Computed values

formula; space group; system; theory; remark; formation enthalpy [eV/atom]; experimental value
cadmium silicon diarsenide; No. 39; -; DFT (r2SCAN); -; -0.2; CdSiAs2 (I-42d): formation enthalpy = -74.5 kJ/mol
As1 B1 In1 Sb1; No. 160; -; PBE+D3(BJ); -; 0.3; -
BiPO5; Cc; -; PBE+D3(BJ); doubtful: it includes the strain energy of another functional's geometry; -1.5; -
B1 C2 Sc2; No. 139; -; revTPSS; -; -0.7; -
Au1 Cu3 Sn4; No. 5; -; r²SCAN+rVV10; doubtful: it includes the strain energy of another functional's geometry; 0.0; -
Co1 Ge4 Ni2 Ru1; No. 6; -; MACE-MPA-0 (machine-learned potential); -; -0.3; -
platinum digermanide; No. 139; -; DFT (r2SCAN); doubtful: it includes the strain energy of another functional's geometry; 0.1; -
SnSi7C8; P3m1; -; DFT-PBE; -; -0.1; -
Ag1 Ga3; No. 194; -; rVV10; doubtful: it includes the strain energy of another functional's geometry; 0.1; -
Ta4NbCr3C4; Pm; -; DFT-PBEsol; -; -0.4; -
I1 Ni2 P1; No. 166; -; DFT-PBE; -; -0.1; -
Ga1 In1 Rb2 Se4; No. 121; -; PET-OMat-S (machine-learned potential); -; -0.9; -
B4 N3 P1; No. 187; -; PET-OMat-S+D3(BJ) (machine-learned potential); -; -0.3; -
Cd2SeTe; C222; C222 order; DFT (LDA); doubtful: it includes the strain energy of another functional's geometry; -0.4; -
Ba2 O6 Pb1 Ti1; No. 225; -; DFT-PBE; -; -2.4; -
Cr1 Cu1 Fe2 Ti4; No. 160; -; SevenNet-0 (machine-learned potential); -; -0.3; -